Calculated properties

HSE06 predicts that the complex formed by B on the Al site and Zr on the Al site in wurtzite aluminum nitride (charge 0, spin 1/2, about C1 symmetry, nucleus: Al with 4 N at 1.87 to 1.94 Å, 2.89 Å from the atom with the most spin) has a ²⁷Al CQ of -4.34 MHz, a nuclear quadrupole coupling asymmetry η of 0.67, an atomic spin population (Voronoi partitioning) of 0.055 electrons, a p-orbital spin population in the atom's PAW sphere of 0.004 electrons and a d-projected spin magnetization within the atom's PAW sphere of 0.007 electrons. rev-vdW-DF2 predicts that the reaction Co(EtCp)2* → Co(EtCp)* + (EtCp)* on Si-terminated CoSi2(111) precovered with 6.1 Co per nm² (1.49 nm² surface supercell) (remark: this method missed its lab check on clean surfaces' barriers; the path may rise further; only an estimate, as no saddle converged) has a transition-state energy relative to the adsorbed reactant of 1.36 eV and an energy of the activated complex relative to the reactant in the gas phase of -0.74 eV. HSE06 predicts that Hg on the Ti site in tetragonal strontium titanate (charge -1, spin 1/2, about C1 symmetry, nucleus: Hg with 6 O at 2.09 to 2.26 Å, part of the defect and with the most spin) (remark: this charge is never the stable one; some of the distortion may be the host's own; the isotropic part lacks core polarization) has a ¹⁹⁹Hg hyperfine tensor eigenvalue of smallest absolute value of -1528 MHz, an intermediate-magnitude principal value of the ¹⁹⁹Hg hyperfine tensor of -1566 MHz and a largest-magnitude principal value of the ¹⁹⁹Hg hyperfine tensor of -2039 MHz. HSE06 gives an added C atom (bonded to 1 N at 1.56 Å and 3 C at 1.63 to 1.71 Å; 2.3 Å into the 4H-SiC from the interface) at C on Si's site (charge 0; 2.3 Å into the 4H-SiC from the interface) in a stack of nitrided SiO2/4H-SiC(11-20) (remark: one small model of the interface) an IAO atomic charge of carbon in the electronic ground state of 0.19 e. ωB97M-V/SMD//B3LYP-D4 gives the intermediate in the aqueous cleavage of the Si-Si bond of SiF3-Si(SiH3)2GeH3 (a cluster model of SiGe) by water (3 further explicit waters, in pure water, associative path; at this point: adduct) a Si–Si(leaving group) Wiberg bond index of 0.85, a central Si atomic charge (IAO) of 1.69 e, a leaving-silicon IAO charge of -0.24 e and a bond order (Wiberg) of the new Si–O linkage of 0.66. B3LYP-D4/C-PCM gives the SiH(GeH3)(OH)-GeH3 cluster model of SiGe in the second intermediate state of silicon–germanium bond scission by NH2O⁻ in water (3 further explicit waters, etchant at 1 mol/L, associative path; at this point: with the bond broken and a new group on the center) a Si(central)–Ge(leaving) bond length of 4.282 Å. HSE06 ΔSCF on r2SCAN geometries gives F on O's site next to Ti on Zr's site in monoclinic ZrO2 (space group P21/c) (charge +1, on the O site with 3 Zr at 2.05 to 2.16 Å, atom: O with 1 Ti at 1.88 Å and 2 Zr at 2.17 to 2.21 Å, 1.9 Å from the defect) (remark: such values missed their lab check) an O 1s BE shift referenced to the same crystallographic site in the pristine host of 0.36 eV and an O 1s core-level binding energy shift relative to the average over O sites in the perfect crystal of 0.12 eV. PBEsol ΔSCF on r2SCAN+rVV10 geometries gives a surface O atom (bonded to 2 Hf, and to Hf of the adsorbate; 0.8 Å below the adsorbate-free surface's top heavy atom; one of 2 alike) beside the adsorbed product of the step O-HfCl3* + H2O → O-HfCl2(OH)* + HCl (earlier: HfCl4 binds at O-H and loses Cl as HCl) on hydroxylated monoclinic HfO2 (001) facet with 7.6 μ-OH groups per nm² (surface coverage 0.95 nm⁻²) (remark: its lab check passed, but had no case like this; the product may have lower forms) an O 1s binding energy (referenced to the vacuum level of the adsorbate-free surface, calibrated to one measured line) of 535.20 eV and an O 1s core-level shift with respect to the substrate line of -0.20 eV. r2SCAN gives a Zn atom (bonded to 4 O; 3.30 Å from the defect) at an O vacancy (charge +2; the missing O was bonded to 2 Ga and 2 Zn; nearest metals Ga at 2.0 Å, Zn at 2.4 Å, Ga at 2.8 Å, Zn at 2.9 Å and Zn at 3.3 Å) in In-Ga-Zn oxide (amorphous, 1:4:1 metal atomic ratio) (remark: such values missed their lab check; a learned potential made the glass) a ⁶⁷Zn NQCC (C_Q) of 16.7 MHz and an asymmetry parameter of the nuclear quadrupole interaction of 0.50. r2SCAN predicts that an In atom (bonded to 6 O at 2.10 to 2.31 Å) in a-InGaO (In:Ga = 1:5) (pristine, quenched model 6) (remark: such values missed their lab check, which had only other elements; a learned potential made the glass; the sign means little, as η is near 1) has a C_Q(¹¹⁵In) of -156 MHz and an asymmetry parameter of the nuclear quadrupole interaction of 0.90. r2SCAN+rVV10//rev-vdW-DF2 predicts that the reaction SiH3Cl* → SiH3* + Cl* on Si-terminated MnP-type RhSi(011) (axes b < a < c) precovered with 12.6 Si per nm² (1.58 nm² cell) (remark: the same calculation in rev-vdW-DF2 missed its lab check on clean surfaces' barriers; the search may have missed a lower arrangement of the layer; it binds differently on the clean surface; the clean surface's value is doubtful) has a change in transition-state energy from the clean surface, with both energies relative to the gas of 0.78 eV. r2SCAN with half a core hole predicts that an O atom (of a hydroxyl; neighbours In at 2.20 Å (which has 5 O), Zn at 2.26 Å (5 O), In at 2.40 Å (6 O); H at 1.005 Å; 1.0 Å from the defect) at interstitial H (charge +1; as a hydroxyl; nearest metals In at 2.5 Å, In at 2.6 Å, Ga at 2.6 Å, Zn at 2.7 Å and In at 2.7 Å) in amorphous In-Ga-Zn oxide (In:Ga:Zn = 2:1:3) (remark: such values missed their lab check; a learned potential made the glass) has an O K-edge XAS onset shift vs. the same atom in the defect-free structure of 1.89 eV and a change in oxygen K-edge X-ray absorption centroid energy from that of the same atom without the defect of 1.48 eV. DD-PBE0 on HSE06 geometries predicts that Li on Mg's site next to N on O's site in MgO (space group Fm-3m) (charge -1, spin 1/2, about C4v symmetry, nucleus: Mg with 5 O at 2.06 to 2.11 Å and 1 N at 2.14 Å, 2.14 Å from the atom with the most spin) has an e²qQ/h for ²⁵Mg of 2.60 MHz and an atomic spin population (Voronoi partitioning) of 0.050 electrons. HSE06 gives Li on the Y site in rhombohedral yttrium oxyfluoride (space group R-3m) (remark: the host's gap may be too narrow) an ε(0/2-) − Ev of 2.01 eV and an Ec − ε(0/2-) of 4.62 eV. r2SCAN on r2SCAN+rVV10 geometries gives the reaction Si-O + H2 → Si-H + H-O of one molecule with one Si-O bond in amorphous MgSiO3 (at one 1.63 Å bond picked as typical, with the attacked Si bonded to 4 O, and the leaving O to 1 Si and 2 Mg at angles of 117° and 125° to the bond) (remark: the same calculation in r2SCAN+rVV10 missed its lab check on reaction energies; a learned potential made the glass; other bonds change too; the search is unsure in glasses with a metal) a reaction energy ΔE referenced to the isolated molecule and the bare glass, negative if favorable of 1.95 eV. PBEsol ΔSCF on r2SCAN+rVV10 geometries gives a C atom (bonded to 3 H and N; one of 4 alike) of intact adsorbed SiMe2(NMe2)2 on wurtzite ZnO(10-10) fluorinated to 11.9 F/nm² (surface coverage 0.75 nm⁻²) (remark: its lab check passed, but had no case like this; the surface is metastable, as it has a lower form; a bond of the surface opens) a C 1s binding energy (referenced to the vacuum level of the adsorbate-free surface, calibrated to one measured line) of 291.72 eV. r2SCAN with HSE06 band edges predicts that Au on La's site in rhombohedral LaAlO3 (space group R-3c) (remark: a lower state may be missing) has a zero-phonon transition energy for electron capture by the q = 0 defect of 3.57 eV, a relaxation energy E_rel (electron capture, initial charge 0) of 1.46 eV, a mean phonon energy ħω for electron capture at q = 0 of 59 meV, a classical ΔEb for nonradiative electron capture at charge 0 of 0.76 eV and a free-to-bound emission linewidth at 300 K (electron capture in charge state 0) of 0.77 eV. one-shot HSE06 on r2SCAN+rVV10 orbitals and geometries gives a polar o-phase (Pca21) Hf0.5Zr0.5O2 (001) film with 6 layers of metal ions and vacuum on both sides (polar axis ∥ c, Hf–Zr alternating planes, 1×2 cell, 2(OH⁻ on +P face + H⁺ on −P face), 1 Be on Hf and 1 V_O per 53 Å² cell, dopants at the −P surface, in its outermost cation layer) (remark: not checked against measurements; includes a lasting rearrangement of the host; sensitive to the arrangement of H; the k-mesh can miss a band edge) an IP of the P+ surface of 7.54 eV, an ionisation energy at the polarisation's negative face of 6.88 eV, an electron affinity (EA) on the face with positive polarisation charge of 2.19 eV, an electron affinity (EA) on the face with negative polarisation charge of 1.53 eV and a calculated bandgap energy (counting any surface states) of 5.3 eV. HSE06 gives the complex formed by Ge on the Ga site and an O self-interstitial in β-gallium oxide (charge 0, spin 1/2, on the Ga site with 4 O at a mean 1.84 Å, about C1 symmetry, nucleus: Ga with 5 O at 1.86 to 1.99 Å, 1.99 Å from the atom with the most spin) (remark: this charge is never the stable one) a ⁶⁹Ga quadrupole coupling constant of 30.6 MHz, a nuclear quadrupole coupling asymmetry η of 0.18, an atomic spin population (Voronoi partitioning) of -0.001 electrons, an integrated s spin density inside the atomic PAW sphere of -0.003 electrons, a p-orbital spin population in the atom's PAW sphere of -0.003 electrons and a d-projected spin magnetization within the atom's PAW sphere of 0.003 electrons. r2SCAN + harmonic transition-state theory gives Ar(i) migration in platinum dialuminide (PtAl2) (space group Fm-3m) (at the energy minimum Ar displaces one Pt atom and sits on its lattice site) (remark: not checked against measurements; the lowest interstitial has a host atom off its site, which may take a high barrier to reach; in the undisturbed crystal it would dissolve less, bind to vacancies much more strongly and perhaps move faster; the saddle has a very soft mode, so its vibrations are rough; one saddle of the network is mostly a move of host atoms, with an assumed prefactor; reaching this path from the most stable site may cost more) a common logarithm of the diffusion constant in m² s⁻¹ at 100 °C of -30.9, a common logarithm of the diffusion constant in m² s⁻¹ at 400 °C of -20.1, a common logarithm of the diffusion constant in m² s⁻¹ at 800 °C of -15.1, an Arrhenius activation energy Ea of diffusion at 400 °C of 1.79 eV and a common logarithm of the diffusion frequency factor D₀ in m²/s at 400 °C of -6.8. RPBE ΔSCF on r2SCAN+rVV10 geometries gives a C atom (in C2H5Al; bonded to 3 H and C) of reacted AlEt3 (split into C2H5Al (on Pt) and 2 × C2H5 (on Pt)) on bare Pt(111) slab (surface coverage 0.94 nm⁻²) (remark: its lab check passed, but had no case like this; other products may be lower; a charge-transfer final state, so the main line may lie higher) a BE(C 1s) relative to the Fermi edge with single-line experimental calibration of 284.43 eV. harmonic transition-state theory on rev-vdW-DF2 predicts that the reaction Al(C2H5)2* + CuI* → Al(C2H5)2I* + Cu* on Al/Cu-terminated η2-CuAl(001) (axes b < c < a) (remark: this method missed its lab check on barriers) has a log10 of the forward rate constant in s⁻¹ at 200 °C, per site at unit coverages of 4.6, a log10 of the forward rate constant in s⁻¹ at 300 °C, per site at unit coverages of 6.0, a log10 of the forward rate constant in s⁻¹ at 400 °C, per site at unit coverages of 7.0 and a log10(k_rev/s⁻¹) at 300 °C, per site at unit coverages of 8.3. r2SCAN gives Br migration by the interstitial mechanism in Ti2N (space group P42/mnm) (at the highest saddle for diffusion along [001], Br next to 6 Ti and 6 N) a ħω of Br (softer of two modes perpendicular to the path, fixed host) of 31 meV and a higher vibrational energy ħω of Br perpendicular to the migration path (host atoms fixed) of 41 meV. r2SCAN+rVV10 predicts that the reaction Si-O + H2 → Si-H + H-O of one molecule with one Si-O bond in amorphous La2Si2O7 network (at one 1.63 Å bond between the attacked Si (bonded to 4 O) and the leaving O (bonded to 1 Si and 2 La, at 99° and 124° to the bond), selected for its low transition state) (remark: a learned potential made the glass) has a calculated HOMO–LUMO gap at Γ of the initial molecule-free cell of 4.51 eV, a calculated Γ–Γ gap of the periodic cell at the reactant-complex geometry of 4.35 eV and a calculated Γ-point band gap of the product supercell of 4.58 eV.